Computed values

formula	symmetry	method	result
BiCaCu	P6₃mc, No. 186	PBEsol	density of states within about 0.2 eV of the Fermi level 0.073 states/eV per atom; shear modulus (Hill average) 34.76 GPa; Young's modulus (Hill average) 85.90 GPa; energy relative to the P63/mmc structure -12.20 meV/atom; Poisson's ratio (Hill average) 0.235; longitudinal speed of sound in a polycrystal 3.650 km/s
Al₄Gd₂NiSi₂	I4/mmm, No. 139	PBEsol	density of states within about 0.2 eV of the Fermi level 0.398 states/eV per atom; spin polarisation near the Fermi level -20.71 %; largest spin moment on one atom 6.801 μB